Computed values

| crystal | space group | method | modulus of rigidity (G) [GPa] | elastic modulus [GPa] |
|---|---|---|---|---|
| rhombohedral SrAg$_{4}$Sb$_{2}$ | #166 | r²SCAN+rVV10 | 14 | 38 |
| ScNiC2 | P4/nmm | DFT (r2SCAN) | 100 | 257 |
| LiNbO3-type FeInO3 | R3c | r²SCAN+U | 78 | 206 |
| epsilon-Hf$_{3}$N$_{2}$ | - | DFT (r2SCAN) | 152 | 371 |
| cubic Si$_{5}$As$_{6}$H$_{2}$ | #217 | DFT (r2SCAN) | 24 | 60 |
| WAl2CN2 | R3m, rhombohedral | DFT (r2SCAN) | 126 | 323 |
| monoclinic K$_{4}$In$_{3}$GaP$_{4}$ | #6 | DFT (r2SCAN) | 13 | 33 |
| triclinic K$_{2}$GeH$_{2}$ | #2 | DFT (r2SCAN) | 3 | 8 |
| SnBi4As3 | R3m | DFT (r2SCAN) | 14 | 36 |
| hexagonal Ba$_{5}$AgBi$_{3}$ | #193 | r²SCAN+rVV10 | 16 | 40 |
| cubic ZrZn$_{3}$ | #221 | DFT-PBEsol | 48 | 126 |
| La6Al14Sn20Sb19 | P-3m1 | DFT (r2SCAN) | 27 | 70 |
| monoclinic Os$_{8}$Al$_{4}$Ge$_{3}$Si$_{6}$ | #15 | DFT (r2SCAN) | 117 | 298 |
| rhombohedral Ca$_{3}$Y$_{2}$Te$_{2}$SeS$_{2}$ | #160 | DFT (r2SCAN) | 37 | 93 |
| Zr4MoSi3 | I4/mcm | DFT-PBEsol | 96 | 239 |
| trigonal Ba$_{4}$Nb$_{2}$O$_{9}$ | #150 | DFT (r2SCAN) | 34 | 90 |
| trigonal Li$_{6}$Os$_{8}$Rh$_{7}$ | #164 | DFT (r2SCAN) | 84 | 217 |
| orthorhombic Y$_{6}$Bi$_{5}$Te$_{7}$ | #21 | r²SCAN+rVV10 | 34 | 87 |
| half-Heusler MgNiBi | F-43m | r²SCAN+rVV10 | 42 | 107 |
| tetragonal Fe$_{3}$Ni | #123 | DFT (r2SCAN) | 82 | 214 |
| Lu2Ir5InB2 | Cmmm | DFT (r2SCAN) | 79 | 210 |
| orthorhombic Mg$_{3}$HgPo$_{4}$ | #31 | r²SCAN+rVV10 | 10 | 27 |
| monoclinic Ag$_{3}$AuGa$_{4}$Te$_{8}$ | #7 | r²SCAN+rVV10 | 18 | 49 |
| hexagonal TaTe | #187 | DFT (r2SCAN) | 66 | 171 |